Formula  Symmetry  Case  Method  Result
CuLi₂Sb  Fm-3m  -  vdW-DF-cx  DOS within ~0.2 eV of EF 0.317 states/eV per atom; average Fermi velocity 6.443 10⁵ m/s; elastic stiffness c11 40.61 GPa; elastic stiffness c12 56.22 GPa; elastic stiffness c44 56.22 GPa
PbCaZrNbO6  F-43m  -  DFT (PBEsol)  DOS within ~0.2 eV of EF 0.323 states/eV per atom
NbTi₅  Pmm2  (001) plane strained biaxially by -3%  DFT (PBEsol)  DOS within ~0.2 eV of EF 1.161 states/eV per atom; strain energy Es 25.30 meV atom⁻¹; average in-plane normal stress (+ tensile, − compressive) -7.642 GPa
TiWO₄  Cmmm  +1% [010] uniaxial strain  DFT (PBEsol)  DOS within ~0.2 eV of EF 0.581 states/eV per atom; strain energy Es 1.270 meV atom⁻¹; σ_uniaxial (tensile > 0) 4.215 GPa
NiFeP₂Br₂  Pm  -  vdW-DF-C09  DOS within ~0.2 eV of EF 0.520 states/eV per atom
perovskite AlTi₃C  -  -  r2SCAN meta-GGA  DOS within ~0.2 eV of EF 0.565 states/eV per atom
AlMo  R-3m  in the TiAl lattice  DFT-LDA  DOS within ~0.2 eV of EF 0.655 states/eV per atom; average Fermi velocity 5.875 10⁵ m/s
AgMo  Cmmm  biaxially strained by +1.6% in the (001) plane, cell otherwise fixed  DFT (PBEsol)  DOS within ~0.2 eV of EF 0.755 states/eV per atom; average Fermi velocity 5.342 10⁵ m/s; strain energy Es 11.68 meV atom⁻¹; average in-plane normal stress (+ tensile, − compressive) 7.451 GPa